formula & symmetry & case & theory & remark & result \\
\hline
amorphous phase of In-Ga-Zn-O with 5:1:6 cation stoichiometry & - & O atom (bonded to 1 In and 2 Zn; to 1 In, 1 Ga and 2 Zn without the defect; 3.86 Å from the defect) at interstitial H (charge +1; as a hydroxyl; nearest metals In at 2.6 Å, Zn at 2.7 Å, In at 2.8 Å, In at 2.8 Å and Ga at 2.9 Å) & r2SCAN meta-GGA & not checked against measurements; a learned potential made the glass; without the cell's charged background, about 0.2 eV higher per unit of positive charge; with the core hole its sign may differ & initial-state O 1s core-level binding energy shift relative to the O average in the defect-free film -0.10 eV; initial-state chemical shift of the O 1s XPS binding energy from the same atom's defect-free value -0.81 eV \\
zinc-blende ZnTe & - & In substituting for Zn, charge state +1, free-carrier scattering neglected, defect concentration 1 × 10²⁰ cm⁻³ & PBEsol (partly with r2SCAN force constants) + T-matrix and Boltzmann transport & the same calculation in r2SCAN missed its lab check on dopants that give free carriers; the defect's scattering is probably a little low; the change in the bonds probably reaches beyond the atoms calculated & mean phonon-defect scattering rate at 0.5 THz (force-constant perturbation only) 0.017 ns⁻¹; mean phonon-defect scattering rate at 1 THz (force-constant perturbation only) 0.49 ns⁻¹; mean phonon-defect scattering rate at 1.5 THz (force-constant perturbation only) 12 ns⁻¹; mean phonon-defect scattering rate at 2 THz (force-constant perturbation only) 6.1 ns⁻¹ \\
In on Al's site near the interface of amorphous Al2O3 on amorphous InGa3Zn2O8 & - & 0.9 Å into the amorphous Al2O3 from interface 1, at a site bonded to 6 O & HISS & one site in one model; shallow levels aren't counted & charge state stable throughout the band gap of amorphous InGa3Zn2O8 0.00 e \\
chd* → cyclo[CH2CHCHCHCHCH]* + H* on Ir(111) at a CH2CHCH2 precoverage of 2.9 nm⁻² & - & 1.03 nm² cell, chd: 1,3-cyclohexadiene & harmonic transition-state theory on r2SCAN+rVV10//rev-vdW-DF2 & the same calculation in rev-vdW-DF2 missed its lab check on clean surfaces' barriers; the layer rearranges into a higher form than its reference, and a lower one may exist; may be too fast, as any rise to the separated fragments isn't counted & log10 k_fwd (s⁻¹) at 200 °C 8.3; log10 k_fwd (s⁻¹) at 300 °C 9.1; log10 k_fwd (s⁻¹) at 400 °C 9.7 \\
pristine GaAs (110) facet & - & surface As atom (bonded to 2 Ga and As; 1.0 Å above the adsorbate-free surface's top heavy atom) beside reacted SF6 (split into F3S (with no bond to the surface) and 3 × F (on Ga)), surface coverage 0.74 nm⁻² & r2SCAN ΔSCF on r2SCAN+rVV10 geometries & its lab check passed, but had no case like this; its calibration, in a metal, may not carry over; other products may be lower & EB(As 3d5/2) (adsorbate-free surface E_vac = 0, calibrated to one experimental line) 45.98 eV \\
one Ca adatom on free-standing monolayer h-BN with a four-atom hole (one N and its three neighbours) whose 6 rim atoms each carry one H & - & at the energy maximum along the penetration reaction coordinate & r2SCAN+rVV10 & - & absolute out-of-plane displacement from the sheet mid-plane 0.01 Å; Bader charge of Ca 0.64 e; local magnetic moment on the Ca atom from Hirshfeld partitioning 0.04 μ_B; net magnetic moment (spin) 0.0 μ_B; nearest-neighbor Ca–H distance 2.29 Å; nearest-neighbor Ca–N distance 2.43 Å \\
wurtzite aluminum nitride & P63mc, No. 186 & Ge substituting for Al next to S substituting for N, charge -1, spin 1/2, about Cs symmetry, nucleus: Al with 4 N at 1.86 to 1.91 Å, 4.79 Å from the atom with the most spin, mean of 3 alike & PBEsol on HSE06 geometries & - & integrated spin magnetization in the atom's Voronoi volume 0.006 electrons \\
splitting of Si3H8* into SiH3SiH2* and SiH3* on the silicon-terminated (111) face of NiSi2 already carrying 8.7 adsorbed chlorine atoms per square nanometer & - & slab cell with a surface area of 1.15 nm² & harmonic transition-state theory on r2SCAN+rVV10//rev-vdW-DF2 & the same calculation in rev-vdW-DF2 missed its lab check on clean surfaces' barriers; the surface itself rearranges; no saddle, and the path may rise further & log10 k_fwd (s⁻¹) at 200 °C -16.4; log10 k_fwd (s⁻¹) at 300 °C -11.1; log10 k_fwd (s⁻¹) at 400 °C -7.3; base-10 logarithm of the reaction probability per incident gas molecule at 300 °C, if not blocked by the layer -24.5 \\
sapphire (alumina) & - & Ni substituting for Al, charge 0, spin 1/2, about C1 symmetry, nucleus: O with 3 Al at 1.83 to 1.93 Å and 1 Ni at 1.96 Å, 1.96 Å from the atom with the most spin & HSE06 hybrid DFT & - & p-projected spin magnetization within the atom's PAW sphere 0.049 electrons \\
4H-SiC(000-1):H (1 H per top C) & - & etch step (*Si)3CH + NF2(g) → (*Si)3C• + NHF2(g) (NF2• taking H), A_cell = 0.98 nm² & r2SCAN+rVV10 & on the hexagonally stacked one of this polytype's two terraces & vacuum-aligned HOMO level of the starting slab -4.08 eV; vacuum-aligned LUMO level of the starting slab -1.15 eV; Δμ⊥ per cell (initial surface → TS, outward positive) -0.38 e Å \\
freestanding Hf0.5Zr0.5O2 membrane with (101) faces and 8 cation layers, derived from the polar oIII polymorph (Pca2_1) & - & polar axis c, Hf and Zr in alternating planes, +1.5% biaxial strain, 1 × (OH⁻ on the positive face and H⁺ on the negative face) per 38 Å² cell & r2SCAN on r2SCAN+rVV10 geometries & not checked against measurements; sensitive to the arrangement of H & vacuum level of the positively polarized surface relative to the negatively polarized surface 1.53 eV \\
the reaction Al(CH2CHCH2)(CH3)2* → Al(CH3)2* + CH2CHCH2* on Al-terminated Ni2Al3(10-11) & - & - & r2SCAN+rVV10//rev-vdW-DF2 & this method puts whole depositions too far uphill & energy change of the surface reaction, each species adsorbed on its own -0.33 eV \\
non-crystalline Ga-Zn oxide of metal composition Ga:Zn = 5:1 & - & Ga atom (neighbours O at 1.86, 1.89 and 1.95 Å; nearest metal Ga at 3.07 Å; 1.87 Å from the defect) with the most spin in its sphere at an O vacancy (charge +1; the missing O was bonded to 3 Ga; nearest metals Ga at 1.9 Å, Ga at 2.1 Å, Ga at 2.9 Å, Ga at 3.0 Å and Zn at 3.5 Å) & r2SCAN meta-GGA & not checked against measurements; a learned potential made the glass; this method's Ga and In couplings were 30 to 70% too small in two measured radicals; the isotropic part lacks core polarization; this form is never the stable one in HSE06 & A_iso(⁶⁹Ga) 2643 MHz; principal hyperfine parameter Aii(⁶⁹Ga), smallest by absolute value 2574 MHz; ⁶⁹Ga hyperfine principal value (intermediate in magnitude) 2575 MHz; largest-magnitude principal component of the gallium-69 hyperfine interaction 2779 MHz \\
α-quartz SiO2 & P3221 & P on Si's site next to interstitial H, net spin 0 μB at charge +2 and 1 μB at charge +1 & DD-r2SCAN & it has rearranged away from the named sites; one charge is never the lowest (negative U); the pair isn't bound at some charges; one vibration describes it poorly; from an extrapolated curve; such values missed their lab check & Huang–Rhys factor for lattice relaxation after the charge-state change +2 → +1, evaluated in charge state +1 110 \\
reaction Ti(N(CH3)2)2Cl2* + H* → Ti(N(CH3)2)2Cl* + HCl* on Si/Ti-terminated Ti5Si3(0001) & - & - & harmonic transition-state theory on optB88-vdW//rev-vdW-DF2 & the same calculation in rev-vdW-DF2 missed its lab check on barriers; the program warned about an electronic state; the path's real top is probably higher; probably too high; only an estimate, as no saddle converged & common logarithm of the rate constant of the forward reaction in s⁻¹ per site, at 200 °C and unit coverages -14.8; common logarithm of the rate constant of the forward reaction in s⁻¹ per site, at 300 °C and unit coverages -9.4; common logarithm of the rate constant of the forward reaction in s⁻¹ per site, at 400 °C and unit coverages -5.5; log10 kb (s⁻¹ per site, unit coverages) at 300 °C 9.5 \\
non-crystalline In-Zn oxide of metal composition In:Zn = 1:2 & - & O atom (bonded to 1 In and 3 Zn; 2.72 Å from the defect) at an O vacancy holding one H (charge -1; as H on metal; the missing O was bonded to 3 In and 2 Zn; nearest metals In at 1.8 Å, Zn at 2.1 Å, In at 2.3 Å, In at 2.8 Å and Zn at 2.9 Å) & r2SCAN meta-GGA & such values missed their lab check; a learned potential made the glass; it may ionize in a larger cell; metals trap two of the electrons, and in HSE06 such forms are almost never as stable as charge +1; the sign means little, as η is near 1 & ¹⁷O quadrupolar coupling constant C_Q -1.45 MHz; asymmetry parameter η of the electric field gradient tensor 0.95 \\
reaction Ru(MeCp)2* → Ru(MeCp)* + (MeCp)* on Ru(0001) precovered with 7.5 CO per nm² & - & slab cell with a surface area of 1.59 nm² & r2SCAN+rVV10//rev-vdW-DF2 & the same calculation in rev-vdW-DF2 missed its lab check on clean surfaces' barriers; any barrier to entering the layer is left out & transition-state energy referenced to the vapor-phase reactant -0.60 eV \\
H3PO4-assisted hydrolysis of the Si–N bond in the silicon nitride cluster model Si(OH)3-NHSi(NH2)3 in aqueous solution & - & extra explicit waters: 3, etchant: 1 M, mechanism: associative & ωB97M-V/SMD//B3LYP-D4 & this method missed its lab check; ωB97M-V's Si-N barriers are far below those from measured etch rates & electronic part (gas phase) of the Gibbs activation barrier at 25 °C 19.3 kJ mol⁻¹; implicit solvation contribution to the free energy barrier at 25 °C 53.5 kJ mol⁻¹; ZPE correction to the activation free energy at 25 °C -10.5 kJ mol⁻¹; thermal enthalpy term in the activation free energy at 25 °C -1.7 kJ mol⁻¹; -TΔS term in the Gibbs free energy barrier at 25 °C 5.2 kJ mol⁻¹ \\
wurtzite GaN with Gd on 33.3% of the cation sites & - & (0001) film at +2% biaxial strain, one quasi-random Ga32Gd16N48 cell, uniform polarization reversal through the layered hexagonal structure & r2SCAN+rVV10 & - & spontaneous polarization Ps (half the switched charge along c) 97.7 μC cm⁻²; average relative displacement of anions and cations on polarization reversal 1.083 Å; anion effective charge Z_eff averaged over its displacement -3.08 e \\
bixbyite indium oxide & Ia-3, No. 206 & P substituting for O, charge +2, spin 1/2, about C1 symmetry, nucleus: In with 5 O at 2.11 to 2.23 Å and 1 P at 2.74 Å, 2.74 Å from the atom with the most spin & DD-PBE0 on HSE06 geometries & this charge is never the stable one & indium-115 quadrupole coupling constant eQV_zz/h 218 MHz; integrated spin magnetization in the atom's Voronoi volume 0.045 electrons \\
bilayer of GaSe-type In2SSe (S-In-In-Se from the bottom) on GaSe-type In2SSe (Se-In-In-S from the bottom) midway between AbbA BccB and AbbA CaaC stacking & - & anion positions in capital letters, lowest atomic plane first & HSE06-D3(BJ) on r2SCAN+rVV10 geometries & not checked against measurements; sensitive to the layer spacing, which this method didn't relax & stacking energy relative to AbbA BccB 31.69 meV per unit cell \\
As vacancy near the interface of In0.5Ga0.5As strained in-plane to the InP(001) lattice & - & 6.6 angstroms inside the In0.5Ga0.5As from interface 1, at a site with 2 Ga and 2 In bonds & HSE06 hybrid DFT & one site in one model; one charge is only metastable; the defect moves or rebonds away from this site; not converged with the cell's size; this method missed its lab check & vertical trap level above EV of In0.5Ga0.5As, charge state -2 → -3 1.23 eV; E_relax after vertical transition (-2 → -3) 0.26 eV; vertical trap level above EV of In0.5Ga0.5As, charge state -3 → -2 0.75 eV; E_relax after vertical transition (-3 → -2) 0.22 eV; ΔQ = (Σ mi ΔR_i²)^½ between charge states -2 and -3 5.8 amu^½ Å \\
wurtzite GaN with Ca on 8.33% of the cation sites and Zr on 8.33% of the cation sites & - & (0001) film at +2% biaxial strain, one quasi-random Ga40Ca4Zr4N48 cell, lowest unconstrained path found for polarization reversal in 48 formula units & r2SCAN+rVV10 & - & volume per cation at the transition state 24.94 Å³; transition-state c/a ratio 1.558; calculated electronic band gap (at the transition state) 1.85 eV \\
clean monoclinic ZrO2(-111) slab & - & O atom (in C12H10Co2O6; bonded to C; one of 4 alike) of reacted dicobalt hexacarbonyl tert-butylacetylene (rearranged), surface coverage 0.75 nm⁻² & r2SCAN ΔSCF on r2SCAN+rVV10 geometries & its lab check passed, but had no case like this; other products may be lower & initial-state part of BE(O 1s) − BE(substrate O 1s) 3.08 eV \\
V_O near the m-HfO2(001)/a-SiO2 interface & - & 6.0 Å into the amorphous SiO2 from interface 1, total charge 0, reaction: Si-Si + HF → Si-F + H-Si & r2SCAN+rVV10 + transition-state theory with a kT/h prefactor & one path at one site in one model; not checked against measurements & log10(kf/s⁻¹) with zero-point energy correction at 125 °C -7.0; log10(kf/s⁻¹) with zero-point energy correction at 400 °C 1.4; log10 of the reverse-reaction rate per second with zero-point vibrational energy correction, 125 °C -22.1; log10 of the reverse-reaction rate per second with zero-point vibrational energy correction, 400 °C -7.6 \\
single CuInP2S6-type layer of CuBiP2S6 & - & antipolar configuration, cell rows with alternating polarization, in-plane lattice fixed to the polar form & DFT-LDA & not checked against measurements & ΔE relative to the polar state -35.5 meV per 10-atom cell \\
diamond (carbon) & - & substitutional Re, charge +1, spin 1, about Td symmetry, nucleus: C with 4 C at 1.52 to 1.55 Å, 3.93 Å from the atom with the most spin, mean of 12 alike & r2SCAN on HSE06 geometries & - & integrated spin magnetization in the atom's Voronoi volume 0.004 electrons \\
GaF3(01-12) at its sixfold site & - & reaction Ga* + 3 F* + 3 Hacac(g) → Ga vacancy + Ga(acac)3(g) + 3 HF(g) at a top Ga atom (originally bonded to 6 F), 2.01 nm² cell & r2SCAN+rVV10 & this method missed its lab check on which materials etch & net reaction energy per atom removed 3.39 eV \\
diamond cubic silicon & - & substitutional Sb next to a Si interstitial, net spin moment of 0 μB for the +1 charge state and 1 μB for the 0, metastable (not ground-state) structure at +1 and 0 & HSE06 hybrid DFT & from an extrapolated curve; such barriers missed their lab check, and real ones can be far lower & classical barrier for electron capture at charge state +1 (configuration-coordinate diagram) 0.12 eV \\
Si0.5Ge0.5(100) with each Si–Ge dimer capped by OH at Si and H at Ge, alternating sides along the row & - & etch step (*Ge)2(*GeH)Si(OH) + HF(g) + H2O(g) → (*Ge)2SiF(OH) + *GeH2 + H2O(g) (HF breaking the Si-Ge dimer bond, with H2O as the proton's relay), reacting Si: initial d(Si-O) = 1.66 Å, d(Si-Ge) = 2.39, 2.39, 2.46 Å, 2.46 Å bond broken, 1.22 nm² supercell & rev-vdW-DF2//r2SCAN+rVV10 & not checked against measurements; one random arrangement of the alloy & energy change on co-adsorbing the two unreacted molecules (negative means bound) -1.21 eV; ΔE_rxn with reactants and products at infinite separation -1.24 eV; reaction energy from separated reactants to separated products at the most favorable site found -1.31 eV; energy of reaction from infinitely separated reactants to surface-bound products prior to desorption -1.49 eV; desorption energy E_des of the volatile product 0.25 eV \\
8-formula-unit perovskite BaTiO3 cell containing 2 K substituted for Ba and 1 vacant O site & - & stress-free monoclinic Cm phase, most stable ordering found, pseudocubic frame with a ≤ b ≤ c & PBEsol on r2SCAN+rVV10 geometries & not checked against measurements & average a-axis dynamical effective charge of titanium 6.36 e; mean Ti BEC along b 6.36 e; average c-axis Born charge of titanium 5.24 e; average a-axis dynamical effective charge of oxygen -3.01 e; mean O BEC along b -3.01 e; average c-axis Born charge of oxygen -2.69 e \\
amorphous Al2O3 sandwiched between W(110) electrodes with 6.2 additional O atoms/nm² & - & W atom (bonded to 2 O at 2.02 to 2.10 Å and 7 W at 2.67 to 3.20 Å; bonded to the added O; in the electrode's outer plane) at interstitial O (1.3 Å outside the electrode's outer plane) in a stack & PBEsol ΔSCF on r2SCAN geometries & atoms' shifts narrowly missed their lab check; one small model of the interface; the stack has a lower, rebuilt form & EB(W 4f, with defect) − EB(W 4f, same atom without defect) 0.52 eV; W 4f ΔBE, initial-state part (with defect minus without, same atom) 0.55 eV; W 4f chemical shift due to final-state effects, relative to the same atom in the defect-free system -0.03 eV \\